Formula; Case; Theory; Remark; log10 of the forward rate constant in s⁻¹ at 200 °C; log10 of the forward rate constant in s⁻¹ at 300 °C; log10 of the forward rate constant in s⁻¹ at 400 °C
reaction Ru(tmm)(CO)3* → Ru(CH2C(CH)CH2)(CO)3* + H* on Ru(0001) precovered with 7.5 H per nm²; 1.59 nm² cell, tmm: trimethylenemethane; harmonic transition-state theory on RPBE//rev-vdW-DF2; "an adsorbed state may be short-lived; may be too fast, as any rise to the separated fragments isn't counted"; 11.0; 11.4; 11.7